compound, symmetry, system, functional, remark, surface energy per unit area [J m-2]
Tl2S2Te(1 1 0) surface, Cmc21, film thickness 17.8 Å, r²SCAN+rVV10, doubtful: it includes the strain energy of another functional's geometry, 0.36
MgPbS2, R-3m, "(11-20) surface, 9.7 Å film", r2SCAN, -, 0.62
K2AgVCl6(10-10) surface, P-3m1, film thickness 11.9 Å, r2SCAN, doubtful: the reference from which the result counts may be unsound, 0.03
Zr6AlO(11-20) surface, R-3, film thickness 8.4 Å, PBEsol, -, 2.05
Sc5Cu4Al(1 1 0) surface, P4/mmm, film thickness 9.1 Å, r²SCAN+D3(BJ)-ATM, -, 1.61
Na4GaI5, C2/m, "(100) surface, 13.1 Å film", MS1, doubtful: it includes the strain energy of another functional's geometry, 0.26
MgAg3In3, R-3, "(10-11) surface, 12.7 Å film", PBEsol, -, 0.84
Sc5CoAg4(1 1 0) surface, P4/mmm, film thickness 6.9 Å, r2SCAN, -, 1.31
VPt4Pd2(1 1 0) surface, C2/m, film thickness 7.0 Å, HSE06, doubtful: it includes the strain energy of another functional's geometry, 1.74
CaSc4Zn5(1 0 1) surface, P4/mmm, film thickness 9.9 Å, r2SCAN, -, 1.48
BaCu2Ga5, Immm, "(010) surface, 14.2 Å film", r²SCAN+SOC, doubtful: it includes the strain energy of another functional's geometry, 0.91
CrCo5(1 0 0) surface, C2/m, film thickness 14.7 Å, MEAM (force field), -, 2.01